{"compound": "hexagonal SiC (4H, P6₃mc) with 1.3×10²¹ V atoms/cm³ occupying 2.78% of the Si positions", "system": "periodic array of neutral dopants, site beside 4 C (quasi-cubic), at the undoped r2SCAN lattice, site symmetry m", "method": "DFT (r2SCAN)", "remark": "not checked against measurements; another form is close in energy, and other methods may prefer it", "average linear lattice expansion if the cell were free to relax [%]": 0.178, "relative c-axis expansion expected on cell optimization [%]": 0.105, "in-plane lattice strain (⊥ c) on relaxing the cell [%]": 0.214, "linear lattice strain per unit dopant concentration [Å³]": 1.32, "computed Eg(strained) − Eg(unstrained) for the dopant-induced lattice strain alone [eV]": 0.006}
{"compound": "amorphous In-Ga oxide (In:Ga = 2:1)", "system": "In atom (bonded to 5 O and 1 H; to 6 O without the defect; 2.17 Å from the defect) at an O vacancy holding two H (charge +2; as one H on metal and a hydroxyl; the missing O was bonded to 2 In and 1 Ga; nearest metals Ga at 1.9 Å, In at 2.2 Å, In at 2.2 Å, In at 3.4 Å and In at 3.7 Å)", "method": "LAK on r2SCAN geometries", "remark": "such values missed their lab check, which had only other elements; a learned potential made the glass", "¹¹⁵In NMR quadrupolar coupling parameter C_Q [MHz]": -329}
{"compound": "the gas-phase dissociative ionization e⁻ + PH(NEtMe)2 → P(NEtMe)2 + H⁺ + 2 e⁻", "method": "CCSD(T)//ωB97X-D3(BJ)", "remark": "not checked against measurements", "thermodynamic threshold (T = 0 K) [eV]": 16.86}
{"compound": "bromellite (BeO)", "system": "complex of substitutional lithium on the beryllium site and hydrogen in an interstitial position, lowest-energy configuration for each charge state", "method": "hybrid DFT (HSE06)", "remark": "the pair may not be bound; not checked against measurements", "formation enthalpy change ΔHf of the defect (q = -2, EF = E_VBM) at -1.5% hydrostatic volumetric strain [meV]": 273, "formation enthalpy change ΔHf of the defect (q = -2, EF = E_VBM) at +1.5% hydrostatic volumetric strain [meV]": -270, "change in defect formation energy at -2% biaxial strain in the (001) plane for charge state -2, with the Fermi level at the VBM [meV]": 542, "change in defect formation energy at +2% biaxial strain in the (001) plane for charge state -2, with the Fermi level at the VBM [meV]": -807, "change in defect formation energy at -1% strain under uniaxial stress along [100] for charge state -2, most favorable orientation, Fermi level at the VBM [meV]": 112, "change in defect formation energy at +1% strain under uniaxial stress along [100] for charge state -2, most favorable orientation, Fermi level at the VBM [meV]": -158}
{"compound": "monoclinic ZrO2", "space_group": "P21/c", "system": "complex of substitutional silicon on the zirconium site and a vacancy on the oxygen sublattice, charge -1, spin 1/2, on the O site with 3 Zr at a mean 2.09 Å, about C1 symmetry, nucleus: Zr with 6 O at 2.03 to 2.31 Å and 1 Si at 2.77 Å, 2.77 Å from the atom with the most spin", "method": "hybrid DFT (HSE06)", "remark": "the isotropic part is numerically unsure by about 3 MHz; the isotropic part lacks core polarization", "zirconium-91 principal hyperfine coupling (smallest in magnitude) [MHz]": -4.87, "intermediate-magnitude principal value of the ⁹¹Zr hyperfine tensor [MHz]": 5.29, "largest-magnitude principal value of the ⁹¹Zr hyperfine tensor [MHz]": -29.8}
{"compound": "quartz (SiO2)", "space_group": "P3221", "system": "complex of substitutional boron on the silicon site and sodium in an interstitial position, charge +1, spin 1/2, about C1 symmetry, nucleus: Si with 4 O at 1.59 to 1.67 Å, 1.67 Å from the atom with the most spin", "method": "hybrid DFT (HSE06)", "remark": "not fully relaxed; the isotropic part lacks core polarization", "²⁹Si HFC Axx (principal value of smallest magnitude) [MHz]": 32.9, "²⁹Si principal hyperfine coupling constant (intermediate in magnitude) [MHz]": 35.1, "²⁹Si HF tensor principal value Aii (largest in magnitude) [MHz]": 35.3}
{"compound": "amorphous In-Ga-Zn oxide (In:Ga:Zn = 1:4:1)", "system": "O atom (neighbours Ga at 1.85 Å (which has 4 O), Ga at 1.87 Å (4 O), In at 2.28 Å (6 O); 2.49 Å from the defect) at an O vacancy (charge 0; the missing O was bonded to 2 Ga and 1 Zn; nearest metals Ga at 1.6 Å, Zn at 1.7 Å, Ga at 2.2 Å, Ga at 2.6 Å and In at 3.3 Å), 1 eV broadening, energy scale calibrated to ZnO's measured peak", "method": "r2SCAN with a full core hole", "remark": "such values missed their lab check; a learned potential made the glass", "photon energy at which the O K-edge absorption cross section first reaches 0.25 Mb [eV]": 531.96, "spectral centroid Ec of the oxygen K-edge absorption in the range 528 to 548 eV [eV]": 538.56, "position of the 1st of 3 absorption peaks at the O K edge [eV]": 534.1, "O K-edge absorption peak energy (2nd of 3 peaks) [eV]": 539.4, "energy of the 3rd of 3 peaks in the O K-edge XAS spectrum [eV]": 542.6}
{"compound": "bare Co(0001)", "system": "surface Co atom (bonded to 9 Co, and to 2 C of the adsorbate; 0.3 Å above the adsorbate-free surface's top heavy atom) beside intact adsorbed CoCp(CO)2, coverage 1.19 per nm²", "method": "RPBE ΔSCF on r2SCAN+rVV10 geometries", "remark": "its lab check passed, but had no case like this; its calibration, in a metal, may not carry over; about the mean of a spin-split line", "Co 2p3/2 binding energy (referenced to the Fermi level, calibrated to one measured line) [eV]": 778.16}
{"compound": "adsorbate-free W (110) facet", "system": "Cl atom (bonded to 3 W of the surface) of the adsorbed product of the step AlCl3 → AlCl2* + Cl*, adsorbed at a surface density of 0.88 × 10¹⁴ per cm²", "method": "PBEsol ΔSCF on r2SCAN+rVV10 geometries", "remark": "not checked against measurements; the product may have lower forms", "ΔBE(Cl 2p3/2) vs. Cl bonded to Al in AlCl3(g) (adsorbate-free surface work function Φ added) [eV]": -1.86}
{"compound": "cleavage of WOCl4* into WOCl3* + Cl* on a tetragonal WSi2(112) slab terminated by Si and pre-covered by 4.8 CH3 per nm²", "system": "surface cell area 1.24 nm²", "method": "r2SCAN+rVV10//rev-vdW-DF2", "remark": "the same calculation in rev-vdW-DF2 missed its lab check on clean surfaces' barriers; the surface itself rearranges; the layer rearranges into a higher form than its reference, and a lower one may exist; the clean surface was searched harder than the layer; DFT didn't follow the whole path; it binds differently on the clean surface; the clean surface's value is doubtful", "change in transition-state energy from the clean surface, with both energies relative to the gas [eV]": 2.71}
{"compound": "the reaction RhF4* → RhF3* + F* on Al/Rh-terminated RhAl(110) precovered with 7.9 C per nm²", "system": "1.01 nm² cell", "method": "harmonic transition-state theory on rev-vdW-DF2", "remark": "this method missed its lab check on clean surfaces' barriers; the surface itself rearranges; a bond is so stretched that an adsorbate may be little more than its pieces; the layer rearranges into a lower form than its reference; an adsorbed state may be short-lived; the layer rearranges into a higher form than its reference, and a lower one may exist; the layer has a lower arrangement that the search missed; counts from the reactant's rearranged layer; may include a further rebuilding of the surface; the layer is metastable; no saddle was found on the path; further bonds break past the saddle", "log10 of the reverse rate coefficient in s⁻¹ per surface site at 300 °C, for unit coverages of the reacting species": -4.5}
{"compound": "near-interfacial V_O defect with one N atom added, a-HfO2 on a-SiO2", "system": "in the amorphous HfO2, 1.2 Å away from interface 1", "method": "hybrid DFT (HSE06)", "remark": "one site in one model; includes a wider rearrangement of the stack; this method missed its lab check", "Et − Ev (+2/-1), a-HfO2 [eV]": 2.18}
{"compound": "adsorbate-free Cu (111) facet", "system": "C atom (bonded to 3 H and Al) of intact adsorbed AlMeCl2, adsorbed at a surface density of 1.14 × 10¹⁴ per cm²", "method": "r2SCAN ΔSCF on r2SCAN+rVV10 geometries", "remark": "not checked against measurements", "core-level C 1s binding-energy shift (relative to C bonded to 3 H and Al in gaseous AlMeCl2, after adding the adsorbate-free surface's work function) [eV]": -2.51, "initial-state part of the C 1s shift (relative to C bonded to 3 H and Al in gaseous AlMeCl2, after adding the adsorbate-free surface's work function) [eV]": -0.40, "final-state (screening) part of the C 1s shift (relative to C bonded to 3 H and Al in gaseous AlMeCl2, after adding the adsorbate-free surface's work function) [eV]": -2.11}
{"compound": "monoclinic HfO2", "system": "complex of substitutional scandium on the hafnium site and substitutional tungsten on the hafnium site, charge -1, spin 1, about C1 symmetry, nucleus: O with 1 W at 1.99 Å, 1 Hf at 2.03 Å and 1 Sc at 2.17 Å, 1.99 Å from the atom with the most spin", "method": "PBEsol on HSE06 geometries", "¹⁷O isotropic hyperfine coupling constant [MHz]": 1.11, "axial component of the ¹⁷O hyperfine tensor, (A∥ − A_iso)/2 [MHz]": -2.55, "CQ(¹⁷O) [MHz]": -2.12, "spin density integrated over the atom's Voronoi cell [electrons]": 0.068}
{"compound": "Si-H cleavage step Si(OH)3-H + HF + H3O⁺ in water", "system": "explicit solvation by 3 extra waters, 1 molar etchant in preassociated form, associative channel", "method": "PBE0-D3(BJ)/SMD//B3LYP-D4", "remark": "this method missed its lab check; the change with temperature is unreliable", "log10 of the per-bond transition state theory rate in s⁻¹ at 80 °C with 1 M preformed etchant complex": 1.0}
{"compound": "hydroxylated α-Al2O3(0001), with 15.3 bridging OH per nm²", "system": "reaction O-H* + Al(iBu)3 → O-Al(iBu)2* + isobutane (first ligand exchange), 1.37 nm² supercell", "method": "r2SCAN+rVV10", "TS bond length of the new H-C bond [Å]": 1.59, "TS bond length of the new Al-O bond [Å]": 1.94, "TS bond length of the scissile O-H bond [Å]": 1.11, "TS bond length of the scissile Al-C bond [Å]": 2.26, "lower bound on the imaginary frequency of the transition state [cm-1]": 846}
{"compound": "non-crystalline In–Ga–Zn oxide with [In]:[Ga]:[Zn] = 3:2:1", "system": "Zn atom (bonded to 4 O at 1.90 to 2.09 Å), non-defective cell, melt-quench realization 6", "method": "LAK on r2SCAN geometries", "remark": "such values missed their lab check; a learned potential made the glass", "⁶⁷Zn quadrupole coupling C_Q (eQV_zz/h) [MHz]": 22.2}
{"compound": "FE-phase ZrO2 (Pca21) with [Al] = 12.5% of cation sites, compensating [V_O] = 3.12% of O sites and the dopants filling consecutive cation c-planes one by one", "system": "fully relaxed Zr28Al4O62 supercell", "method": "r2SCAN+rVV10", "remark": "the polar phase is strongly distorted", "volume/cation [Å³]": 33.36, "average polar anion displacement relative to the fluorite structure [Å]": 0.200}
{"compound": "Al-substituted α-Ga2O3 (R-3c) ([Al] = 2.6×10²¹ cm⁻³, 6.25% of Ga sites)", "system": "periodic dopants in the neutral charge state, lattice vectors of the r2SCAN-relaxed undoped host, spin-orbit effects omitted", "method": "DFT (r2SCAN)", "remark": "the same calculation in HSE06 missed its lab check", "computed ΔEg on doping (host-like band edges) [eV]": 0.066}
{"compound": "a-In-Zn-O (cation ratio In:Zn = 2:1)", "system": "O atom (bonded to 2 In and 2 Zn; 3.01 Å from the defect) at an O vacancy holding one H (charge -1; as H on metal; the missing O was bonded to 2 In and 2 Zn; nearest metals Zn at 1.8 Å, In at 1.8 Å, Zn at 2.3 Å, In at 2.3 Å and Zn at 3.3 Å)", "method": "HSE06 on r2SCAN geometries", "remark": "such values missed their lab check; a learned potential made the glass; the structure isn't a minimum in HSE06; it may ionize in a larger cell; metals trap two of the electrons, and in HSE06 such forms are almost never as stable as charge +1", "C_Q(¹⁷O) [MHz]": 2.84}
{"compound": "non-crystalline In–Ga–Zn oxide with [In]:[Ga]:[Zn] = 1:2:1", "system": "13 non-hydroxyl O atoms (those within 4 Å of the defect) at interstitial H (charge -1; as a hydroxyl; nearest metals In at 2.6 Å, In at 2.6 Å, Ga at 2.7 Å, Ga at 2.8 Å and Ga at 3.0 Å)", "method": "DFT (r2SCAN)", "remark": "not checked against measurements; a learned potential made the glass; metals trap two of the electrons, and in HSE06 such forms are almost never as stable as charge +1; includes a lasting rearrangement of the glass; without the cell's charged background, about 0.2 eV higher per unit of positive charge", "average initial-state O 1s core-level binding energy shift relative to the same atoms in the defect-free structure [eV]": 0.24}
{"compound": "a-In-Zn-O (cation ratio In:Zn = 1:2)", "system": "O atom (of those within 4 Å) whose 1s level changes most at an O vacancy holding one H (charge +1)", "method": "DFT (r2SCAN)", "remark": "such values missed their lab check; a learned potential made the glass; some sites include a lasting rearrangement of the glass", "average magnitude of C_Q = e²qQ/h for ¹⁷O over the 5 sites with a bonding environment of 1 In and 3 Zn [MHz]": 2.49}
{"compound": "C", "space_group": "Fd-3m", "system": "S on C's site next to S on C's site, charge +1, spin 1/2, about C2h symmetry, nucleus: C with 3 C at 1.51 to 1.55 Å and 1 S at 1.73 Å, 1.73 Å from the atom with the most spin, mean of 4 alike", "method": "r2SCAN on HSE06 geometries", "spin density integrated over the atom's Voronoi cell [electrons]": 0.090}
{"compound": "β-Ga2O3", "space_group": "C2/m", "system": "complex of substitutional carbon on the oxygen site and substitutional zirconium on the gallium site, lowest-energy configuration for each charge state", "method": "hybrid DFT (HSE06)", "remark": "the pair may not be bound; not checked against measurements", "min eig(Pij), elastic dipole tensor, q = +1, EF − E_VBM = 0 (positive for expansion) [eV]": -0.5, "intermediate principal double-force moment of the defect (elastic dipole, positive = expansive), charge +1, Fermi level at the top of the valence band [eV]": 18.2, "largest principal value of the elastic dipole tensor in charge state +1 with the Fermi level at the VBM (positive for lattice expansion) [eV]": 18.3}